DFT results

| formula | symmetry | theory | result | experiment |
|---|---|---|---|---|
| NaCaSiO3(OH) | P21 | r²SCANh | optical dielectric constant 2.57; frequency of the lowest-lying optic mode at the zone centre 96 cm-1; top of the phonon spectrum at Γ with the LO–TO correction applied 2725 cm-1 | - |
| Al₂Si₂O₇ | C2/c | DFT (r2SCAN) | optical dielectric constant 2.71; frequency of the lowest-lying optic mode at the zone centre 130 cm-1; top of the phonon spectrum at Γ with the LO–TO correction applied 1182 cm-1 | - |
| Li3TaO4 | P2/c | r²SCANh | optical dielectric constant 3.46; frequency of the lowest-lying optic mode at the zone centre 84 cm-1; top of the phonon spectrum at Γ with the LO–TO correction applied 843 cm-1 | - |
| Zn₂SiO₄-II | - | DFT (r2SCAN) | optical dielectric constant 3.22; frequency of the lowest-lying optic mode at the zone centre 104 cm-1; top of the phonon spectrum at Γ with the LO–TO correction applied 991 cm-1; wavenumber of the lowest infrared-active vibration 104 cm-1; static birefringence Δn(0) 0.02 | - |
| Ba₃Ga₄O₉ | P1̄ | r²SCAN0 | optical dielectric constant 2.98; frequency of the lowest-lying optic mode at the zone centre 47 cm-1; top of the phonon spectrum at Γ with the LO–TO correction applied 796 cm-1 | - |
| zinc-blende ZnO | - | DFT (r2SCAN) | optical dielectric constant 4.51; frequency of the lowest-lying optic mode at the zone centre 390 cm-1; top of the phonon spectrum at Γ with the LO–TO correction applied 559 cm-1; mean wavenumber of the polar vibrational modes 390 cm-1 | ZnO (wurtzite, P63mc): electronic permittivity = 3.73 (300 K, square of refractive index) |
| SrLaMnNbO₆ | Pc | HSE06, on the structure from r²SCAN | optical dielectric constant 4.45 | - |
| CuHgMn₂O₆ | P1̄ | HSE06, on the structure from r²SCAN+U | optical dielectric constant 6.82 | - |
| Ag2ZnSiS4 | Pc | hybrid DFT (HSE06) | optical dielectric constant 5.37; frequency of the lowest-lying optic mode at the zone centre 37 cm-1; top of the phonon spectrum at Γ with the LO–TO correction applied 543 cm-1 | - |
| CdAl4O7 | C2/c | DFT (r2SCAN) | optical dielectric constant 2.86; frequency of the lowest-lying optic mode at the zone centre 94 cm-1; top of the phonon spectrum at Γ with the LO–TO correction applied 988 cm-1; mean wavenumber of the polar vibrational modes 145 cm-1 | - |
| MgZnTi2O6 | R3 | r²SCANh | optical dielectric constant 4.57; frequency of the lowest-lying optic mode at the zone centre 153 cm-1; top of the phonon spectrum at Γ with the LO–TO correction applied 809 cm-1 | - |
| Li7Ti12NbO30 | R3 | r²SCANh | optical dielectric constant 5.05 | - |
| HfSiO4 | I41/amd | DFT (r2SCAN) | optical dielectric constant 3.71; frequency of the lowest-lying optic mode at the zone centre 144 cm-1; top of the phonon spectrum at Γ with the LO–TO correction applied 1110 cm-1 | HfSiO4 (phase not stated): electronic permittivity = 3.8 |
| Ag₂CdSiSe₂S₂ | C2 | DFT (r2SCAN) | optical dielectric constant 6.47; frequency of the lowest-lying optic mode at the zone centre 32 cm-1; top of the phonon spectrum at Γ with the LO–TO correction applied 519 cm-1; reciprocal effective permittivity for polarons (1/ε∞ − 1/ε0) 0.0511 | - |
| Zn₂SnS₄ | I4̄ | r²SCANh | optical dielectric constant 5.38; frequency of the lowest-lying optic mode at the zone centre 96 cm-1; top of the phonon spectrum at Γ with the LO–TO correction applied 383 cm-1 | - |
| MgSnAsP | Cc | r²SCANh | optical dielectric constant 8.34; frequency of the lowest-lying optic mode at the zone centre 78 cm-1; top of the phonon spectrum at Γ with the LO–TO correction applied 377 cm-1 | - |